Relaxed structures from a DFT study of Ni at the coincidence interface of Mo(110) with Si-terminated 3C-SiC(111)

They can include metastable forms and reference structures, such as a clean host or a free molecule. Learned potentials proposed many of the starting structures, and made any amorphous part.

A periodic cell (C40Mo69NiSi40), relaxed in r2SCAN with the first 32 atoms held:
150
Lattice="-2.7286 7.7175 0 -10.9142 0 0 0.1092 -0.5503 23.1472" pbc="T T T"
Si -10.949 0.038 20.033
Si -5.492 0.038 20.033
Si -10.917 6.227 20.016
Si -5.46 6.227 20.016
Si -8.182 1.572 20.094
Si -2.725 1.572 20.094
Si -10.912 3.148 20.081
Si -5.455 3.148 20.081
Si -8.202 4.701 20.083
Si -2.745 4.701 20.083
C -7.278 0.025 20.551
C -1.821 0.025 20.551
C -10.006 4.699 20.576
C -4.549 4.699 20.576
C -12.711 6.24 20.667
C -7.254 6.24 20.667
C -10.028 1.592 20.796
C -4.571 1.592 20.796
C -7.26 3.145 20.77
C -1.803 3.145 20.77
Mo -10.318 -0.107 22.623
Mo -4.861 -0.107 22.623
Mo -8.581 2.448 22.64
Mo -3.124 2.448 22.64
Mo -12.339 5.031 22.587
Mo -6.882 5.031 22.587
Mo -7.63 -0.115 22.688
Mo -2.173 -0.115 22.688
Mo -11.343 2.441 22.689
Mo -5.886 2.441 22.689
Mo -9.587 5.02 22.696
Mo -4.13 5.02 22.696
Mo -9.592 1.702 1.727
Mo -6.857 1.716 1.69
Mo -4.138 1.699 1.728
Mo -1.401 1.714 1.688
Mo -10.538 4.265 1.681
Mo -7.801 4.285 1.723
Mo -5.08 4.264 1.679
Mo -2.344 4.285 1.715
Mo -11.443 6.836 1.722
Mo -5.988 6.836 1.722
Mo -8.688 6.85 1.733
Mo -3.226 6.852 1.729
Mo -10.506 0.406 3.936
Mo -5.056 0.411 3.942
Mo -11.417 2.989 3.928
Mo -8.683 2.98 3.93
Mo -3.225 2.977 3.928
Mo -12.318 5.549 3.947
Mo -6.863 5.537 3.931
Mo -7.777 0.404 3.963
Mo -2.321 0.398 3.953
Mo -5.949 2.97 3.957
Mo -9.592 5.563 3.955
Mo -4.132 5.55 3.952
Mo -1.383 1.704 6.13
Mo -5.961 6.806 6.116
Mo -9.611 1.702 6.153
Mo -6.846 1.693 6.171
Mo -4.098 1.657 6.2
Mo -7.763 4.248 6.178
Mo -5.004 4.236 6.172
Mo -2.307 4.235 6.194
Mo -10.473 4.262 6.164
Mo -11.408 6.831 6.161
Mo -8.652 6.834 6.176
Mo -3.22 6.83 6.162
Ni -2.307 0.348 8.06
Mo -7.847 0.455 8.347
Mo -10.531 0.365 8.418
Mo -11.407 2.882 8.433
Mo -8.685 2.992 8.423
Mo -5.889 2.982 8.431
Mo -12.256 5.425 8.42
Mo -6.706 5.548 8.417
Mo -9.507 5.6 8.417
Mo -4.03 5.605 8.409
Mo -5.032 0.368 8.487
Mo -3.22 2.854 8.486
Mo -1.821 0.035 10.391
Mo -7.167 -0.064 10.608
Mo -9.98 1.641 10.601
Mo -4.584 1.696 10.648
Mo -7.364 3.235 10.626
Mo -10.214 4.646 10.61
Mo -4.748 4.681 10.595
Mo -13.032 6.317 10.636
Mo -1.922 3.283 10.659
Mo -7.542 6.256 10.669
Si -0.131 0.1 12.502
Si -8.271 1.613 12.512
Si -2.821 1.618 12.496
Si -11.025 3.162 12.526
Si -5.575 3.174 12.529
Si -8.313 4.71 12.534
Si -2.861 4.723 12.526
Si -11.037 6.258 12.502
Si -5.559 6.289 12.472
Si -5.558 0.093 12.561
C -1.919 0.094 13.14
C -10.101 1.622 13.122
C -4.639 1.635 13.142
C -7.377 3.164 13.145
C -1.92 3.168 13.135
C -10.116 4.708 13.141
C -4.662 4.725 13.132
C -12.846 6.27 13.135
C -7.365 6.259 13.145
C -7.375 0.076 13.158
Si -7.348 0.068 15.044
Si -1.891 0.074 15.036
Si -10.076 1.614 15.026
Si -4.616 1.62 15.034
Si -7.351 3.154 15.037
Si -1.896 3.159 15.027
Si -10.08 4.702 15.034
Si -4.623 4.708 15.028
Si -12.804 6.249 15.027
Si -7.338 6.242 15.033
C -9.156 0.076 15.633
C -3.696 0.076 15.633
C -6.43 1.612 15.645
C -0.973 1.615 15.637
C -9.161 3.156 15.641
C -3.703 3.163 15.64
C -11.888 4.697 15.628
C -6.427 4.692 15.634
C -9.148 6.239 15.637
C -3.695 6.245 15.635
Si -9.132 0.063 17.536
Si -3.672 0.063 17.535
Si -11.864 4.689 17.535
Si -6.405 4.687 17.538
Si -9.133 6.228 17.544
Si -3.677 6.23 17.543
Si -6.411 1.606 17.554
Si -0.955 1.608 17.55
Si -9.14 3.151 17.555
Si -3.682 3.154 17.554
C -10.931 0.064 18.14
C -5.472 0.062 18.141
C -10.95 6.23 18.11
C -5.493 6.23 18.111
C -8.228 1.615 18.172
C -2.771 1.617 18.171
C -10.953 3.136 18.166
C -5.494 3.135 18.168
C -8.201 4.684 18.16
C -2.744 4.686 18.159

A periodic cell (C40Mo69NiSi40), relaxed in r2SCAN with the first 32 atoms held:
150
Lattice="-2.7286 7.7175 0 -10.9142 0 0 0.1092 -0.5503 23.1472" pbc="T T T"
Si -10.949 0.038 20.033
Si -5.492 0.038 20.033
Si -10.917 6.227 20.016
Si -5.46 6.227 20.016
Si -8.182 1.572 20.094
Si -2.725 1.572 20.094
Si -10.912 3.148 20.081
Si -5.455 3.148 20.081
Si -8.202 4.701 20.083
Si -2.745 4.701 20.083
C -7.278 0.025 20.551
C -1.821 0.025 20.551
C -10.006 4.699 20.576
C -4.549 4.699 20.576
C -12.711 6.24 20.667
C -7.254 6.24 20.667
C -10.028 1.592 20.796
C -4.571 1.592 20.796
C -7.26 3.145 20.77
C -1.803 3.145 20.77
Mo -10.318 -0.107 22.623
Mo -4.861 -0.107 22.623
Mo -8.581 2.448 22.64
Mo -3.124 2.448 22.64
Mo -12.339 5.031 22.587
Mo -6.882 5.031 22.587
Mo -7.63 -0.115 22.688
Mo -2.173 -0.115 22.688
Mo -11.343 2.441 22.689
Mo -5.886 2.441 22.689
Mo -9.587 5.02 22.696
Mo -4.13 5.02 22.696
Mo -9.616 1.7 1.728
Mo -6.878 1.716 1.692
Mo -4.159 1.699 1.731
Mo -1.423 1.72 1.692
Mo -10.554 4.268 1.683
Mo -7.823 4.284 1.721
Mo -5.098 4.267 1.683
Mo -2.369 4.287 1.719
Mo -11.468 6.838 1.722
Mo -6.009 6.837 1.724
Mo -8.704 6.855 1.735
Mo -3.252 6.857 1.733
Mo -10.56 0.414 3.94
Mo -5.097 0.41 3.943
Mo -11.459 2.982 3.938
Mo -8.714 2.978 3.945
Mo -5.997 2.975 3.95
Mo -3.267 2.984 3.929
Mo -6.894 5.545 3.942
Mo -12.362 5.553 3.943
Mo -9.637 5.559 3.946
Mo -7.824 0.408 3.961
Mo -2.369 0.407 3.966
Mo -4.188 5.568 3.962
Mo -11.474 6.849 6.149
Mo -8.735 6.817 6.144
Mo -9.672 1.701 6.162
Mo -6.897 1.659 6.205
Mo -4.209 1.689 6.198
Mo -1.478 1.702 6.169
Mo -7.814 4.234 6.177
Mo -5.068 4.241 6.168
Mo -10.527 4.261 6.161
Mo -2.365 4.265 6.155
Mo -6.041 6.835 6.175
Mo -3.289 6.843 6.169
Mo -10.678 0.401 8.431
Mo -2.652 0.447 8.444
Mo -8.004 0.452 8.392
Mo -11.421 2.977 8.412
Mo -8.738 2.97 8.418
Mo -3.244 3.034 8.424
Mo -6.84 5.389 8.394
Mo -12.303 5.477 8.387
Mo -4.152 5.613 8.412
Mo -9.543 5.661 8.405
Ni -5.306 0.184 8.454
Mo -5.878 2.821 8.495
Mo -7.084 -0.038 10.589
Mo -1.664 -0.017 10.618
Mo -9.934 1.621 10.618
Mo -4.518 1.598 10.577
Mo -1.878 3.199 10.629
Mo -7.32 3.251 10.607
Mo -10.198 4.628 10.585
Mo -4.714 4.625 10.613
Mo -12.898 6.285 10.619
Mo -7.347 6.338 10.57
Si -10.936 0.071 12.543
Si -5.484 0.063 12.535
Si -8.207 1.603 12.5
Si -2.765 1.6 12.502
Si -10.967 3.147 12.508
Si -5.51 3.14 12.508
Si -8.241 4.718 12.489
Si -2.79 4.702 12.514
Si -10.961 6.247 12.494
Si -5.502 6.241 12.506
C -7.302 0.068 13.14
C -1.846 0.065 13.136
C -10.027 1.614 13.127
C -4.578 1.607 13.12
C -1.858 3.147 13.132
C -7.314 3.157 13.123
C -10.045 4.697 13.119
C -4.593 4.687 13.132
C -12.765 6.239 13.152
C -7.306 6.243 13.15
Si -7.303 0.059 15.032
Si -1.844 0.058 15.031
Si -10.029 1.606 15.027
Si -4.575 1.606 15.026
Si -7.308 3.147 15.021
Si -1.85 3.143 15.027
Si -10.033 4.69 15.02
Si -4.578 4.688 15.027
Si -12.754 6.229 15.037
Si -7.298 6.231 15.037
C -9.112 0.065 15.63
C -3.655 0.066 15.628
C -6.39 1.604 15.634
C -0.931 1.601 15.636
C -9.118 3.149 15.635
C -3.662 3.146 15.637
C -11.841 4.679 15.629
C -6.387 4.681 15.63
C -9.111 6.23 15.633
C -3.653 6.229 15.633
Si -9.106 0.057 17.534
Si -3.649 0.058 17.533
Si -6.388 1.601 17.548
Si -0.93 1.599 17.549
Si -11.837 4.679 17.535
Si -6.381 4.68 17.536
Si -9.111 6.222 17.542
Si -3.653 6.222 17.542
Si -9.114 3.147 17.552
Si -3.658 3.146 17.553
C -10.909 0.057 18.139
C -5.453 0.058 18.138
C -10.93 6.224 18.11
C -5.473 6.225 18.109
C -8.207 1.611 18.169
C -2.75 1.61 18.17
C -10.93 3.129 18.166
C -5.473 3.13 18.166
C -8.18 4.68 18.158
C -2.722 4.679 18.157

A periodic cell (C40Mo69NiSi40), relaxed in r2SCAN with the first 32 atoms held:
150
Lattice="-2.7286 7.7175 0 -10.9142 0 0 0.1092 -0.5503 23.1472" pbc="T T T"
Si -10.949 0.038 20.033
Si -5.492 0.038 20.033
Si -10.917 6.227 20.016
Si -5.46 6.227 20.016
Si -8.182 1.572 20.094
Si -2.725 1.572 20.094
Si -10.912 3.148 20.081
Si -5.455 3.148 20.081
Si -8.202 4.701 20.083
Si -2.745 4.701 20.083
C -7.278 0.025 20.551
C -1.821 0.025 20.551
C -10.006 4.699 20.576
C -4.549 4.699 20.576
C -12.711 6.24 20.667
C -7.254 6.24 20.667
C -10.028 1.592 20.796
C -4.571 1.592 20.796
C -7.26 3.145 20.77
C -1.803 3.145 20.77
Mo -10.318 -0.107 22.623
Mo -4.861 -0.107 22.623
Mo -8.581 2.448 22.64
Mo -3.124 2.448 22.64
Mo -12.339 5.031 22.587
Mo -6.882 5.031 22.587
Mo -7.63 -0.115 22.688
Mo -2.173 -0.115 22.688
Mo -11.343 2.441 22.689
Mo -5.886 2.441 22.689
Mo -9.587 5.02 22.696
Mo -4.13 5.02 22.696
Mo -9.607 1.711 1.729
Mo -6.87 1.729 1.692
Mo -4.152 1.714 1.729
Mo -1.414 1.729 1.691
Mo -10.551 4.28 1.68
Mo -7.816 4.298 1.719
Mo -5.093 4.278 1.68
Mo -2.361 4.3 1.72
Mo -11.458 6.851 1.726
Mo -8.698 6.866 1.732
Mo -6 6.85 1.725
Mo -3.244 6.868 1.734
Mo -10.546 0.436 3.942
Mo -5.083 0.432 3.944
Mo -11.449 3.005 3.939
Mo -8.71 3.004 3.928
Mo -5.989 3.005 3.944
Mo -3.261 3.006 3.936
Mo -12.344 5.571 3.941
Mo -6.883 5.569 3.943
Mo -7.808 0.42 3.954
Mo -2.36 0.435 3.97
Mo -9.616 5.582 3.962
Mo -4.166 5.59 3.955
Mo -9.643 1.727 6.153
Mo -6.901 1.732 6.163
Mo -4.218 1.745 6.191
Mo -1.457 1.733 6.165
Mo -10.515 4.281 6.155
Mo -7.789 4.269 6.181
Mo -5.051 4.297 6.178
Mo -2.357 4.291 6.175
Mo -11.449 6.879 6.159
Mo -8.704 6.853 6.166
Mo -5.998 6.867 6.17
Mo -3.25 6.867 6.164
Mo -10.59 0.424 8.422
Mo -5.147 0.379 8.433
Mo -7.849 0.545 8.377
Mo -2.465 0.478 8.383
Ni -5.961 2.865 8.396
Mo -11.41 2.997 8.402
Mo -8.733 3.027 8.442
Mo -3.326 3.004 8.441
Mo -6.802 5.385 8.41
Mo -12.269 5.511 8.392
Mo -9.561 5.633 8.403
Mo -4.098 5.654 8.421
Mo -7.125 -0.138 10.63
Mo -1.659 -0.064 10.644
Mo -9.942 1.628 10.62
Mo -4.502 1.654 10.558
Mo -7.31 3.164 10.563
Mo -1.884 3.174 10.603
Mo -10.167 4.593 10.604
Mo -4.748 4.59 10.578
Mo -12.925 6.276 10.639
Mo -7.389 6.313 10.585
Si -5.487 0.052 12.536
Si -8.211 1.575 12.493
Si -2.771 1.581 12.503
Si -10.979 3.117 12.516
Si -5.519 3.121 12.507
Si -8.247 4.683 12.478
Si -2.807 4.673 12.503
Si -10.977 6.212 12.514
Si -5.508 6.215 12.504
Si -10.945 0.051 12.558
C -7.312 0.039 13.14
C -1.857 0.044 13.144
C -10.031 1.59 13.133
C -4.585 1.589 13.131
C -7.32 3.129 13.114
C -1.868 3.127 13.132
C -10.051 4.663 13.123
C -4.601 4.664 13.134
C -7.315 6.216 13.137
C -12.777 6.209 13.154
Si -7.309 0.041 15.03
Si -1.853 0.043 15.034
Si -10.033 1.589 15.031
Si -4.581 1.591 15.031
Si -7.316 3.13 15.019
Si -1.856 3.129 15.028
Si -10.038 4.672 15.023
Si -4.584 4.672 15.028
Si -12.763 6.211 15.039
Si -7.305 6.213 15.029
C -9.118 0.048 15.631
C -3.663 0.049 15.629
C -6.397 1.588 15.634
C -0.937 1.587 15.637
C -9.122 3.133 15.637
C -3.667 3.133 15.64
C -11.846 4.664 15.631
C -6.394 4.665 15.627
C -9.115 6.214 15.631
C -3.661 6.214 15.635
Si -9.109 0.047 17.534
Si -3.653 0.048 17.534
Si -6.393 1.592 17.548
Si -0.934 1.591 17.549
Si -11.84 4.67 17.536
Si -6.386 4.671 17.535
Si -9.114 6.213 17.541
Si -3.657 6.213 17.543
Si -9.117 3.138 17.553
Si -3.661 3.137 17.554
C -10.913 0.049 18.139
C -5.456 0.05 18.138
C -10.932 6.216 18.11
C -5.476 6.216 18.109
C -8.211 1.602 18.169
C -2.753 1.602 18.169
C -10.933 3.121 18.166
C -5.477 3.122 18.166
C -8.183 4.672 18.158
C -2.725 4.672 18.158

A slab (C40Mo70NiSi40, net moment 3.9 μB), relaxed in r2SCAN with the first 32 atoms held:
151
Lattice="-2.7286 7.7175 0 -10.9142 0 0 0 0 34.14" pbc="T T F"
Si -5.492 0.038 13.994
Si -0.035 0.038 13.994
Si -10.912 3.148 14.042
Si -5.455 3.148 14.042
Si -8.202 4.701 14.045
Si -2.745 4.701 14.045
Si -10.917 6.227 13.978
Si -5.46 6.227 13.978
Si -8.182 1.572 14.055
Si -2.725 1.572 14.055
C -7.278 0.025 14.513
C -1.821 0.025 14.513
C -10.006 4.699 14.537
C -4.549 4.699 14.537
C -12.711 6.24 14.628
C -7.254 6.24 14.628
C -7.26 3.145 14.731
C -1.803 3.145 14.731
C -10.028 1.592 14.758
C -4.571 1.592 14.758
Mo -12.339 5.031 16.548
Mo -6.882 5.031 16.548
Mo -11.343 2.441 16.65
Mo -8.581 2.448 16.601
Mo -5.886 2.441 16.65
Mo -3.124 2.448 16.601
Mo -13.046 7.61 16.584
Mo -10.358 7.602 16.65
Mo -7.589 7.61 16.584
Mo -4.901 7.602 16.65
Mo -9.587 5.02 16.657
Mo -4.13 5.02 16.657
Ni -7.314 6.233 5.105
Si -5.498 0.037 6.501
Si -0.056 0.044 6.499
Si -8.242 1.589 6.505
Si -2.795 1.575 6.491
Si -10.971 3.134 6.496
Si -5.516 3.14 6.496
Si -8.23 4.697 6.496
Si -2.783 4.678 6.493
Si -10.952 6.223 6.486
Si -5.526 6.225 6.498
C -1.862 0.042 7.094
C -7.312 0.052 7.088
C -10.053 1.591 7.093
C -4.602 1.596 7.095
C -7.328 3.137 7.084
C -1.872 3.125 7.081
C -10.045 4.675 7.087
C -4.594 4.685 7.085
C -12.768 6.22 7.082
C -7.321 6.224 7.206
Si -7.308 0.048 8.994
Si -1.855 0.046 8.997
Si -10.044 1.594 8.996
Si -4.589 1.594 8.998
Si -7.318 3.136 8.993
Si -1.862 3.13 8.988
Si -10.039 4.678 8.993
Si -4.586 4.68 8.993
Si -12.764 6.22 8.988
Si -7.309 6.223 9.045
C -9.121 0.053 9.6
C -3.662 0.06 9.62
C -6.402 1.592 9.616
C -0.944 1.59 9.614
C -9.127 3.137 9.617
C -3.672 3.138 9.614
C -11.852 4.669 9.599
C -6.392 4.667 9.619
C -9.124 6.221 9.623
C -3.659 6.22 9.607
Si -9.112 0.05 11.494
Si -3.652 0.054 11.505
Si -6.395 1.593 11.514
Si -0.937 1.594 11.513
Si -9.12 3.14 11.518
Si -3.663 3.14 11.517
Si -11.845 4.674 11.496
Si -6.384 4.671 11.507
Si -9.12 6.217 11.513
Si -3.657 6.217 11.504
C -10.914 0.053 12.109
C -5.457 0.053 12.113
C -8.213 1.604 12.142
C -2.754 1.607 12.146
C -10.936 3.124 12.137
C -5.478 3.121 12.142
C -8.185 4.674 12.133
C -2.728 4.674 12.13
C -10.937 6.219 12.084
C -5.476 6.219 12.084
Mo -9.496 1.16 18.833
Mo -6.761 1.178 18.795
Mo -4.041 1.159 18.834
Mo -1.302 1.176 18.792
Mo -10.442 3.724 18.786
Mo -7.706 3.745 18.821
Mo -4.986 3.726 18.783
Mo -2.249 3.745 18.822
Mo -11.346 6.299 18.824
Mo -8.592 6.312 18.837
Mo -5.893 6.299 18.827
Mo -3.131 6.312 18.839
Mo -8.604 2.45 21.036
Mo -3.147 2.45 21.014
Mo -11.334 2.45 21.038
Mo -5.872 2.45 21.038
Mo -12.229 5.015 21.046
Mo -6.782 5.021 21.03
Mo -13.149 7.593 21.026
Mo -7.702 7.6 21.042
Mo -9.512 5.035 21.053
Mo -4.053 5.028 21.052
Mo -10.423 7.584 21.06
Mo -4.968 7.592 21.059
Mo -6.786 1.148 23.275
Mo -9.514 1.164 23.275
Mo -4.065 1.154 23.276
Mo -1.328 1.166 23.25
Mo -7.694 3.735 23.274
Mo -4.963 3.732 23.255
Mo -2.229 3.745 23.274
Mo -10.42 3.75 23.279
Mo -11.332 6.318 23.286
Mo -8.604 6.298 23.288
Mo -5.883 6.311 23.255
Mo -3.139 6.305 23.256
Mo -8.602 2.449 25.471
Mo -5.891 2.443 25.495
Mo -3.146 2.449 25.511
Mo -11.316 2.456 25.495
Mo -12.246 5.033 25.541
Mo -9.524 5.026 25.525
Mo -6.797 5.027 25.505
Mo -4.064 5.025 25.479
Mo -13.139 7.588 25.505
Mo -10.412 7.589 25.524
Mo -7.691 7.582 25.541
Mo -4.957 7.59 25.48
Mo -1.292 1.119 27.631
Mo -9.601 1.224 27.612
Mo -4 1.183 27.569
Mo -6.816 1.294 27.572
Mo -10.391 3.603 27.568
Mo -7.603 3.669 27.614
Mo -2.291 3.715 27.569
Mo -5.001 3.776 27.631
Mo -5.764 6.287 27.634
Mo -3.257 6.329 27.634

A slab (C40Mo70NiSi40, net moment 3.9 μB), relaxed in r2SCAN with the first 32 atoms held:
151
Lattice="-2.7286 7.7175 0 -10.9142 0 0 0 0 34.14" pbc="T T F"
Si -5.492 0.038 13.994
Si -0.035 0.038 13.994
Si -10.912 3.148 14.042
Si -5.455 3.148 14.042
Si -8.202 4.701 14.045
Si -2.745 4.701 14.045
Si -10.917 6.227 13.978
Si -5.46 6.227 13.978
Si -8.182 1.572 14.055
Si -2.725 1.572 14.055
C -7.278 0.025 14.513
C -1.821 0.025 14.513
C -10.006 4.699 14.537
C -4.549 4.699 14.537
C -12.711 6.24 14.628
C -7.254 6.24 14.628
C -7.26 3.145 14.731
C -1.803 3.145 14.731
C -10.028 1.592 14.758
C -4.571 1.592 14.758
Mo -12.339 5.031 16.548
Mo -6.882 5.031 16.548
Mo -11.343 2.441 16.65
Mo -8.581 2.448 16.601
Mo -5.886 2.441 16.65
Mo -3.124 2.448 16.601
Mo -13.046 7.61 16.584
Mo -10.358 7.602 16.65
Mo -7.589 7.61 16.584
Mo -4.901 7.602 16.65
Mo -9.587 5.02 16.657
Mo -4.13 5.02 16.657
Ni -3.71 0.048 4.851
Si -5.412 0.054 6.445
Si -0.076 0.046 6.534
Si -2.841 1.486 6.478
Si -8.234 1.587 6.489
Si -10.969 3.125 6.484
Si -5.511 3.127 6.535
Si -8.229 4.695 6.536
Si -2.789 4.681 6.48
Si -10.957 6.223 6.483
Si -5.566 6.328 6.474
C -7.28 0.047 7.034
C -1.895 3.093 7.007
C -4.618 4.724 7.012
C -10.047 1.588 7.089
C -7.326 3.133 7.094
C -10.053 4.673 7.085
C -12.771 6.217 7.079
C -1.841 0.048 7.194
C -4.608 1.618 7.178
C -7.332 6.211 7.176
Si -7.295 0.046 8.965
Si -1.848 0.048 9.044
Si -10.042 1.594 8.994
Si -4.592 1.6 9.035
Si -7.316 3.132 9.002
Si -1.871 3.118 8.961
Si -10.042 4.677 8.991
Si -4.591 4.696 8.969
Si -12.765 6.218 8.985
Si -7.312 6.221 9.033
C -9.113 0.051 9.585
C -3.665 0.057 9.637
C -6.408 1.588 9.627
C -0.94 1.6 9.625
C -9.128 3.137 9.617
C -3.672 3.153 9.607
C -11.859 4.66 9.582
C -6.39 4.668 9.613
C -9.126 6.22 9.617
C -3.655 6.215 9.618
Si -9.109 0.049 11.487
Si -3.655 0.051 11.513
Si -6.4 1.59 11.519
Si -0.936 1.601 11.517
Si -9.12 3.14 11.518
Si -3.661 3.148 11.515
Si -11.847 4.669 11.49
Si -6.381 4.671 11.504
Si -9.121 6.217 11.508
Si -3.655 6.212 11.51
C -10.912 0.054 12.106
C -5.46 0.051 12.117
C -8.216 1.603 12.144
C -2.756 1.61 12.145
C -10.935 3.127 12.14
C -5.478 3.121 12.139
C -8.184 4.675 12.13
C -2.725 4.674 12.134
C -10.939 6.216 12.078
C -5.474 6.217 12.087
Mo -9.496 1.16 18.833
Mo -6.761 1.178 18.796
Mo -4.041 1.159 18.834
Mo -1.302 1.177 18.792
Mo -10.442 3.725 18.786
Mo -7.706 3.746 18.821
Mo -4.986 3.727 18.782
Mo -2.249 3.745 18.822
Mo -11.346 6.299 18.824
Mo -8.592 6.312 18.837
Mo -5.893 6.299 18.827
Mo -3.131 6.312 18.839
Mo -8.604 2.45 21.036
Mo -11.334 2.451 21.038
Mo -5.872 2.45 21.038
Mo -3.147 2.45 21.014
Mo -12.229 5.015 21.046
Mo -6.782 5.022 21.03
Mo -13.149 7.593 21.026
Mo -7.702 7.6 21.042
Mo -9.512 5.035 21.053
Mo -4.053 5.028 21.052
Mo -10.423 7.585 21.06
Mo -4.968 7.592 21.059
Mo -6.786 1.148 23.275
Mo -9.514 1.165 23.275
Mo -4.065 1.155 23.276
Mo -1.327 1.166 23.25
Mo -7.693 3.736 23.274
Mo -4.963 3.732 23.255
Mo -2.228 3.745 23.274
Mo -10.419 3.751 23.279
Mo -11.331 6.318 23.286
Mo -8.604 6.298 23.288
Mo -5.882 6.311 23.255
Mo -3.138 6.306 23.256
Mo -8.602 2.449 25.471
Mo -5.891 2.444 25.495
Mo -3.145 2.449 25.511
Mo -11.316 2.456 25.495
Mo -12.245 5.034 25.541
Mo -9.524 5.027 25.524
Mo -6.796 5.027 25.505
Mo -4.064 5.026 25.479
Mo -13.139 7.589 25.504
Mo -10.412 7.59 25.524
Mo -7.691 7.583 25.541
Mo -4.957 7.59 25.48
Mo -1.291 1.12 27.631
Mo -9.601 1.226 27.612
Mo -4 1.184 27.568
Mo -6.817 1.294 27.572
Mo -10.392 3.604 27.568
Mo -7.603 3.671 27.613
Mo -2.291 3.716 27.569
Mo -5.001 3.778 27.63
Mo -5.763 6.287 27.634
Mo -3.256 6.33 27.634

A slab (C40Mo69NiSi40, net moment 2 μB), relaxed in r2SCAN with the first 32 atoms held:
150
Lattice="-2.7286 7.7175 0 -10.9142 0 0 0 0 34.14" pbc="T T F"
Si -5.492 0.038 13.994
Si -0.035 0.038 13.994
Si -10.912 3.148 14.042
Si -5.455 3.148 14.042
Si -8.202 4.701 14.045
Si -2.745 4.701 14.045
Si -10.917 6.227 13.978
Si -5.46 6.227 13.978
Si -8.182 1.572 14.055
Si -2.725 1.572 14.055
C -7.278 0.025 14.513
C -1.821 0.025 14.513
C -10.006 4.699 14.537
C -4.549 4.699 14.537
C -12.711 6.24 14.628
C -7.254 6.24 14.628
C -7.26 3.145 14.731
C -1.803 3.145 14.731
C -10.028 1.592 14.758
C -4.571 1.592 14.758
Mo -12.339 5.031 16.548
Mo -6.882 5.031 16.548
Mo -11.343 2.441 16.65
Mo -8.581 2.448 16.601
Mo -5.886 2.441 16.65
Mo -3.124 2.448 16.601
Mo -13.046 7.61 16.584
Mo -10.358 7.602 16.65
Mo -7.589 7.61 16.584
Mo -4.901 7.602 16.65
Mo -9.587 5.02 16.657
Mo -4.13 5.02 16.657
Si -5.511 0.048 6.502
Si -0.054 0.048 6.502
Si -8.242 1.587 6.505
Si -2.785 1.587 6.505
Si -10.97 3.136 6.501
Si -5.512 3.136 6.501
Si -8.239 4.677 6.5
Si -2.782 4.677 6.5
Si -10.966 6.224 6.502
Si -5.509 6.224 6.502
C -7.318 0.047 7.099
C -1.861 0.047 7.099
C -10.051 1.594 7.099
C -4.594 1.594 7.099
C -7.324 3.131 7.096
C -1.867 3.131 7.096
C -10.049 4.68 7.095
C -4.592 4.68 7.095
C -12.776 6.221 7.094
C -7.319 6.221 7.094
Si -7.311 0.047 8.998
Si -1.854 0.047 8.998
Si -10.044 1.594 9.001
Si -4.587 1.594 9.001
Si -7.317 3.132 8.998
Si -1.86 3.132 8.998
Si -10.041 4.679 8.997
Si -4.584 4.679 8.997
Si -12.766 6.221 8.996
Si -7.309 6.221 8.996
C -9.122 0.054 9.605
C -3.665 0.054 9.605
C -6.401 1.59 9.619
C -0.944 1.59 9.62
C -9.128 3.137 9.62
C -3.671 3.137 9.62
C -11.852 4.671 9.606
C -6.395 4.671 9.606
C -9.117 6.221 9.611
C -3.66 6.221 9.611
Si -3.655 0.05 11.498
Si -9.112 0.05 11.498
Si -6.395 1.593 11.516
Si -0.938 1.593 11.516
Si -9.121 3.14 11.52
Si -3.664 3.14 11.52
Si -11.844 4.675 11.501
Si -6.387 4.675 11.5
Si -9.115 6.217 11.507
Si -3.658 6.217 11.507
C -10.914 0.052 12.111
C -5.456 0.053 12.111
C -8.213 1.604 12.144
C -2.756 1.604 12.143
C -10.937 3.124 12.139
C -5.48 3.124 12.139
C -8.185 4.675 12.132
C -2.728 4.674 12.132
C -10.934 6.219 12.082
C -5.477 6.219 12.082
Mo -9.496 1.161 18.835
Mo -6.759 1.179 18.797
Mo -4.041 1.159 18.834
Mo -1.301 1.178 18.793
Mo -10.439 3.725 18.785
Mo -7.705 3.746 18.821
Mo -4.985 3.727 18.784
Mo -2.248 3.746 18.82
Mo -11.346 6.299 18.826
Mo -8.592 6.312 18.834
Mo -5.891 6.3 18.829
Mo -3.132 6.314 18.837
Mo -8.603 2.449 21.036
Mo -3.146 2.45 21.018
Mo -11.333 2.453 21.04
Mo -5.872 2.451 21.037
Mo -12.227 5.018 21.039
Mo -6.784 5.024 21.029
Mo -13.147 7.594 21.027
Mo -7.699 7.603 21.048
Mo -9.51 5.034 21.052
Mo -4.047 5.026 21.053
Mo -10.419 7.584 21.061
Mo -4.966 7.591 21.058
Mo -1.323 1.162 23.247
Mo -4.965 3.735 23.242
Mo -6.786 1.15 23.279
Mo -4.066 1.15 23.282
Mo -9.511 1.163 23.272
Mo -10.413 3.75 23.278
Mo -7.686 3.733 23.282
Mo -2.222 3.749 23.272
Mo -11.33 6.318 23.286
Mo -8.604 6.296 23.284
Mo -5.876 6.311 23.255
Mo -3.144 6.31 23.264
Mo -8.596 2.45 25.482
Mo -5.852 2.427 25.502
Mo -11.314 2.452 25.492
Mo -3.115 2.494 25.453
Mo -12.227 5.038 25.543
Mo -9.528 5.026 25.53
Mo -6.792 5.021 25.503
Mo -4.066 5.027 25.473
Mo -7.717 7.537 25.509
Mo -13.141 7.591 25.506
Mo -10.407 7.597 25.537
Mo -4.984 7.609 25.497
Ni -4.002 1.202 27.353
Mo -2.328 3.659 27.536
Mo -1.29 1.116 27.634
Mo -9.62 1.239 27.62
Mo -6.768 1.308 27.558
Mo -10.404 3.584 27.584
Mo -7.612 3.64 27.595
Mo -4.996 3.784 27.634
Mo -3.288 6.325 27.645
Mo -5.695 6.269 27.656
